Mg4Co7As6 in Im-3m, no. 229 | DFT (r2SCAN) | d(log moment)/d(log volume): 5.05 | K: 126 GPa
Fe4Rh5In in P4/mmm | DFT (r2SCAN) | d(log moment)/d(log volume): 0.33 | K: 197 GPa
Mn3ZnCN in P-3m1, no. 164 | DFT (r2SCAN) | d(log moment)/d(log volume): 0.85 | K: 139 GPa
CaCu5-type GdFe5 in P6/mmm | DFT (r2SCAN) | d(log moment)/d(log volume): 0.46 | K: 112 GPa